Calculated properties

Crystal; Case; Functional; Remark; Result
amorphous Si3N4 surface with 4.3 NH2 and 4.3 NH groups per nm²; "surface N atom (bonded to 2 Si, and to Si of the adsorbate; 1.0 Å below the adsorbate-free surface's top heavy atom) beside the adsorbed product of the step N-H* + SiMe3(NMe2) → N-SiMe3* + HNMe2, adsorption density 0.86 nm⁻²"; r2SCAN on r2SCAN+rVV10 geometries; "one small patch, and a learned potential made the glass; the surface is metastable, as it has a lower form; the product may have lower forms"; "ground-state Bader charge of N -2.31 e; Q_Bader of N (final state, incl. core-hole charge) -1.73 e"
CoSi2(111) (bare, Si-Co-Si termination); "N atom (bonded to 2 C and Hf, and to Si of the surface; one of 3 alike) of intact adsorbed HfCp(NMe2)3, adsorption density 0.91 nm⁻²"; r2SCAN on r2SCAN+rVV10 geometries; -; "ground-state Bader charge of N -1.50 e; Q_Bader of N (final state, incl. core-hole charge) -1.32 e; extra electrons in the adsorbate's Bader volumes with the core hole relative to the ground state (overestimate of charge transfer) 0.56; CLS_max − CLS_min for N 1s over like atoms (initial state) 0.05 eV"